Calculated properties

| Formula | Functional | Remark | Result |
|---|---|---|---|
| glassy As$_{23}$Ge$_5$Se$_{72}$ | r2SCAN | a learned potential made the glass | static dielectric constant 9.39 |
| glassy Ge$_{28}$As$_{18}$Se$_{54}$ | HSE06 | a learned potential made the glass | calculated gap without tail states 2.05 eV |
| glassy 70.4HfO$_2$-17.9ZrO$_2$-7.8Sc$_2$O$_3$-3.9Y$_2$O$_3$ (mol%) | r2SCAN with HSE06's shift | a learned potential made the glass | calculated Tauc gap 5.31 eV; refractive index at 633 nm 2.120 |
| glassy 67.4ZrO$_2$-22.1HfO$_2$-10.5Y$_2$O$_3$ (mol%) | r2SCAN with HSE06's shift | a learned potential made the glass | calculated Tauc gap 5.16 eV; refractive index at 633 nm 2.130 |
| glassy 71SiO$_2$-29Al$_2$O$_3$ (mol%) | r2SCAN+rVV10 | a learned potential made the glass | density 2.572 g/cm³; Young's modulus 87.5 GPa; mean coordination of the cations 4.16; mean bond length 1.701 Å; formation energy -3.03 eV/atom |
| amorphous Si48Te52 | r2SCAN+rVV10 | a learned potential made the glass | density 4.101 g/cm³; Young's modulus 25.7 GPa; mean coordination 2.97; mean bond length 2.490 Å; formation energy 0.0539 eV/atom |
| glassy Sb$_{40}$Ge$_7$Te$_{53}$ | r2SCAN with HSE06's shift | a learned potential made the glass; this method failed a lab check: Tauc gap, between like materials | calculated Tauc gap 0.633 eV |
| amorphous Sn56Zn44 oxide | r2SCAN+rVV10 | a learned potential made the glass | density 6.342 g/cm³; Young's modulus 124 GPa; mean coordination of the cations 5.26; mean bond length 2.047 Å; formation energy -1.70 eV/atom |